Simulation summary

- Fe2CoSnN in #123, neutral N antisite on the Sn site, 30-atom cell: SOGGA11 electronic DOS in a window of about ±0.4 eV centered on the Fermi energy 1.068 states/eV per atom, spin polarization around the Fermi energy -13.63 %, total spin moment per cell 15.55 μB, maximum site-projected spin moment 1.275 μB
- Mg2La3Ag in P4/mmm, Zn substituting for Ag, 1 in 4: HSE energy of substitution -0.01 eV
- V6Mo in C2/m, (100) surface, 13.3 Å film: r²SCAN surface energy σ 3.05 J/m²
- NiCuF6(11-20) in #148, 9.7 Å film: HSEsol (remark: doubtful: the run may have ended in a false, metastable or unconverged electronic or spin state) calculated electronic band gap 1.95 eV
- Cu3Zn in P63/mmc, (10-10) surface, 8.8 Å film: GGA-PBEsol electron work function 4.71 eV
- KBS2 in R-3c, Rb substituting for K, 1 in 6: LDA (remark: doubtful: it includes the strain energy of another functional's geometry) energy of substitution 0.01 eV
- TaVSi2As2 in #99, neutral As antisite on the Si site, 24-atom cell, from the pure elements: HSE (remark: doubtful: it includes the strain energy of another functional's geometry) formation energy E_f 0.79 eV
- Ba5Sr2, (11-20) film, about 10 Å thick ({110} on the underlying cubic axes): GGA-PBEsol calculated electronic band gap 0.00 eV
- V4Ni2P3, (010) film, about 10 Å thick ({10-10} on the underlying hexagonal axes), with W for the outermost V: GGA-PBEsol electron work function 4.43 eV
- Ga5AlP3As3 in P3m1, Sn substituting for Ga (site 1 of 5), 1 in 15: HLE16 calculated largest energy gap near the Fermi level 1.176 eV, calculated electronic gap between occupied and empty levels 0.000 eV
- GaAl2B3N6 in Pm, neutral Ga-on-Al antisite (site 2 of 2), 24-atom cell, from the pure elements: r²SCAN formation energy E_f 2.04 eV
- germanium(IV) sulfide (GeS2) in #137, Br on the S site, 1 in 16: HSE06+D3(BJ) calculated largest energy gap near the Fermi level 1.649 eV, calculated electronic gap between occupied and empty levels 0.000 eV; vs experimental value: undoped GeS2 (phase not stated): band gap = 3.4 eV
- MgBiS2Br, (100) slab, about 13 Å thick (on the ordered crystal's own axes): GW (G0W0 from PBEsol) calculated electronic band gap 2.43 eV
- Mg2Au4AgAl in R-3m, (11-20) surface, 6.8 Å film: HSEsol electron work function 4.42 eV
- cobalticyanic acid (CoC6N6H3) in #162, neutral H vacancy, 32-atom cell: r2SCAN+rVV10 total spin moment per cell 1 μB, maximum site-projected spin moment 0.227 μB
- Mo3ReS6Te2 in #25, neutral Te antisite on the S site (site 3 of 3), 24-atom cell: r2SCAN+D3(BJ) electronic DOS in a window of about ±0.4 eV centered on the Fermi energy 0.224 states/eV per atom